First-principles data

Compound  Symmetry  System  Functional  Remark  Result
*CHCCCHCHO → *CHCCCHCO + *H over Ir(100)  -  -  RPBE//rev-vdW-DF2  not checked against measurements  energy change of the surface reaction, each species adsorbed on its own -0.40 eV
titanium monosilicide  Pnma  I at a vacancy trap on the Ti sublattice, I surrounded by 6 Si and 4 Ti, Si shifted off lattice sites, counting vacancy formation, I delivered from HI with H2 evolved, removed Ti relative to pure Ti  r²SCAN  not checked against measurements  heat of solution without zero-point correction 6.40 eV; E_sol (with ZPE) 6.42 eV
a-InGaZnO (In:Ga:Zn = 2:1:1)  -  O atom (bonded to 1 Ga and 3 Zn; 3.04 Å from the defect) at an O vacancy (charge +2; the missing O was bonded to 1 In, 2 Ga and 1 Zn; nearest metals Ga at 2.1 Å, Ga at 2.3 Å, In at 2.7 Å, Ga at 3.0 Å and Zn at 3.0 Å)  r²SCAN  such values missed their lab check; a learned potential made the glass; includes a lasting rearrangement of the glass  NQCC C_Q for ¹⁷O 3.16 MHz; quadrupolar asymmetry 0.69
β-Si3N4(0001) with NH2 and NH coverages of 6.0 and 6.0 nm⁻²  -  band of the Hf-N stretch of N bonded to two C and Hf (mixed with the skeletal bend at N bonded to two C and Hf; one mode per cell) at the reacting site after the step N-Hf(NH2)(NMe2)2* + NH3 → N-Hf(NH2)2(NMe2)* + HNMe2 (earlier: Hf(NMe2)4 binds at N-H and loses NMe2 as HNMe2, then NH3 replaces the grafted group's NMe2 with NH2, releasing HNMe2), computational cell 1.5 nm² in area  GGA-PBEsol  not checked against measurements; another conformer than in r2SCAN+rVV10; the product may have lower forms; less sure, as it couples to atoms that were held  integrated IR absorption intensity per cell, polarised along the surface normal 0.4 km/mol